Simulation summary

Within DFT-r2SCAN, CrRh2 (I4/mmm) is found to have an Im ε_inter at ħω = 3 eV of 24 and an Im ε_inter at ħω = 5 eV of 5.9.
Cu3Au-type ZrPt3 was studied in DFT-r2SCAN, where its Im ε_inter at ħω = 0.5 eV equals 0.09, its Im ε_inter at ħω = 0.75 eV equals 3.3, its Im ε_inter at ħω = 1 eV equals 9.2, its Im ε_inter at ħω = 1.25 eV equals 18, its Im ε_inter at ħω = 1.5 eV equals 29 and its Im ε_inter at ħω = 2 eV equals 34.
Within DFT-r2SCAN, tetragonal LaCu2Si2 (lanthanum copper silicide) (#139) is found to have an Im ε_inter at ħω = 3 eV of 13 and an Im ε_inter at ħω = 5 eV of 8.3.
Within DFT-r2SCAN, tetragonal Pd6SnTeS (#107) is found to have an Im ε_inter at ħω = 0.5 eV of 61, an Im ε_inter at ħω = 0.75 eV of 41, an Im ε_inter at ħω = 1 eV of 51, an Im ε_inter at ħω = 1.25 eV of 33, an Im ε_inter at ħω = 1.5 eV of 30 and an Im ε_inter at ħω = 2 eV of 19.
orthorhombic W-Ru-Rh-Ir compound WRuRhIr (#47) was studied in DFT-r2SCAN, where its Im ε_inter at ħω = 3 eV equals 33 and its Im ε_inter at ħω = 5 eV equals 11.
orthorhombic Y-Pt-Zn compound YPtZn3 (#63) was studied in DFT-r2SCAN, where its Im ε_inter at ħω = 0.5 eV equals 110, its Im ε_inter at ħω = 0.75 eV equals 49, its Im ε_inter at ħω = 1 eV equals 29, its Im ε_inter at ħω = 1.25 eV equals 22, its Im ε_inter at ħω = 1.5 eV equals 17 and its Im ε_inter at ħω = 2 eV equals 9.5.
monoclinic Ag-Zn-Ga compound AgZn4Ga (#15) was studied in DFT-r2SCAN, where its Im ε_inter at ħω = 3 eV equals 9.6 and its Im ε_inter at ħω = 5 eV equals 1.9.
Within DFT-r2SCAN, Y2NbPd9 (P4/mmm) is found to have an Im ε_inter at ħω = 3 eV of 26 and an Im ε_inter at ħω = 5 eV of 8.8.
hexagonal Zr4AlC3 (zirconium aluminum carbide) (#194) was studied in DFT-r2SCAN, where its Im ε_inter at ħω = 3 eV equals 14 and its Im ε_inter at ħω = 5 eV equals 8.6.
orthorhombic Ca-Au-In-Al compound CaAuInAl (#36) was studied in DFT-r2SCAN, where its Im ε_inter at ħω = 0.5 eV equals 34, its Im ε_inter at ħω = 0.75 eV equals 30, its Im ε_inter at ħω = 1 eV equals 23, its Im ε_inter at ħω = 1.25 eV equals 20, its Im ε_inter at ħω = 1.5 eV equals 21 and its Im ε_inter at ħω = 2 eV equals 22.
Within DFT-r2SCAN, rhombohedral Mn-Co-Zn compound MnCo2Zn2 (#166) is found to have an Im ε_inter at ħω = 3 eV of 13 and an Im ε_inter at ħω = 5 eV of 6.8.
orthorhombic Pd-Au-Zn compound PdAu5Zn6 (#65) was studied in DFT-r2SCAN, where its Im ε_inter at ħω = 0.5 eV equals 44, its Im ε_inter at ħω = 0.75 eV equals 24, its Im ε_inter at ħω = 1 eV equals 9.1, its Im ε_inter at ħω = 1.25 eV equals 4.7, its Im ε_inter at ħω = 1.5 eV equals 3.4 and its Im ε_inter at ħω = 2 eV equals 3.4.
Tb2Ni2Sn (Immm) was studied in DFT-r2SCAN, where its Im ε_inter at ħω = 0.5 eV equals 43, its Im ε_inter at ħω = 0.75 eV equals 34, its Im ε_inter at ħω = 1 eV equals 32, its Im ε_inter at ħω = 1.25 eV equals 28, its Im ε_inter at ħω = 1.5 eV equals 25 and its Im ε_inter at ħω = 2 eV equals 19.
rhombohedral V4CH3 (#166) was studied in DFT-r2SCAN, where its Im ε_inter at ħω = 0.5 eV equals 82, its Im ε_inter at ħω = 0.75 eV equals 66, its Im ε_inter at ħω = 1 eV equals 57, its Im ε_inter at ħω = 1.25 eV equals 43, its Im ε_inter at ħω = 1.5 eV equals 33 and its Im ε_inter at ħω = 2 eV equals 22.
Within DFT-r2SCAN, tetragonal Zr-Cu-Zn compound Zr4CuZn (#123) is found to have an Im ε_inter at ħω = 0.5 eV of 51, an Im ε_inter at ħω = 0.75 eV of 43, an Im ε_inter at ħω = 1 eV of 41, an Im ε_inter at ħω = 1.25 eV of 31, an Im ε_inter at ħω = 1.5 eV of 28 and an Im ε_inter at ħω = 2 eV of 22.
tetragonal Ti-Ga-Al compound Ti5GaAl2 (#139) was studied in DFT-r2SCAN, where its Im ε_inter at ħω = 3 eV equals 15 and its Im ε_inter at ħω = 5 eV equals 8.8.
orthorhombic Mg-Au-In compound MgAu6In (#38) was studied in DFT-r2SCAN, where its Im ε_inter at ħω = 3 eV equals 7.6 and its Im ε_inter at ħω = 5 eV equals 4.7.
Within r2SCAN+rVV10, LaY2Sb3 (P-3m1) is found to have an Im ε_inter at ħω = 0.5 eV of 0.90, an Im ε_inter at ħω = 0.75 eV of 3.2, an Im ε_inter at ħω = 1 eV of 12, an Im ε_inter at ħω = 1.25 eV of 15, an Im ε_inter at ħω = 1.5 eV of 13 and an Im ε_inter at ħω = 2 eV of 11.
Within DFT-r2SCAN, cubic Y-Sc-Ir-Ag compound YScIrAg (#216) is found to have an Im ε_inter at ħω = 3 eV of 9.4 and an Im ε_inter at ħω = 5 eV of 10.
Ba2PdAu3Zn4 (P-4m2) was studied in DFT-r2SCAN, where its Im ε_inter at ħω = 0.5 eV equals 72, its Im ε_inter at ħω = 0.75 eV equals 36, its Im ε_inter at ħω = 1 eV equals 35, its Im ε_inter at ħω = 1.25 eV equals 29, its Im ε_inter at ħω = 1.5 eV equals 23 and its Im ε_inter at ħω = 2 eV equals 13.
tetragonal Sr-Ir-Ag-Sn compound Sr2Ir3AgSn4 (#115) was studied in DFT-r2SCAN, where its Im ε_inter at ħω = 3 eV equals 8.0 and its Im ε_inter at ħω = 5 eV equals 6.5.
Within DFT-r2SCAN, tetragonal Mg-Ti-Rh compound Mg2TiRh3 (#123) is found to have an Im ε_inter at ħω = 3 eV of 17 and an Im ε_inter at ħω = 5 eV of 8.0.
Within DFT-r2SCAN, orthorhombic Mg-Ga-Sn compound Mg3GaSn2 (#65) is found to have an Im ε_inter at ħω = 0.5 eV of 114, an Im ε_inter at ħω = 0.75 eV of 55, an Im ε_inter at ħω = 1 eV of 41, an Im ε_inter at ħω = 1.25 eV of 37, an Im ε_inter at ħω = 1.5 eV of 36 and an Im ε_inter at ħω = 2 eV of 30.
tetragonal Y2Ni4AuGe3 (yttrium nickel gold germanide) (#115) was studied in DFT-r2SCAN, where its Im ε_inter at ħω = 3 eV equals 7.6 and its Im ε_inter at ħω = 5 eV equals 8.1.